Computed values

We ran rev-vdW-DF2 on the reaction Hf(NH)I4* → HfI4* + NH* on Hf/N-terminated HfN(100) (remark: the saddle has no imaginary mode on a rigid slab) and found that its Hf-N distance in the transition state (breaking bond) is 3.14 Å, its net Bader charge on the adsorbate in the transition state is -1.68 e and its zero-point correction to the forward barrier is -0.02 eV.